r2SCAN gives OsRuReB6 in Ama2, #40 a bulk modulus of 338 GPa.